Computed values

Q: What does GGA-PBEsol give for the (100) surface of D022 Ni$_{3}$V (I4/mmm, #139) (film thickness 5.2 Å)?
A: The mean distance to the nearest neighbour is 2.410 Å, the distance between the film's outermost nuclei is 3.388 Å and the shortest distance between two atoms is 2.401 Å.

Task: estimate the r²SCAN result for the (0001) surface of β-Si$_{3}$N$_{4}$ (P6$_{3}$/m, #176) (film thickness 5.9 Å).
Answer: mean distance to the nearest neighbour 1.655 Å, distance between the film's outermost nuclei 4.801 Å and shortest distance between two atoms 1.602 Å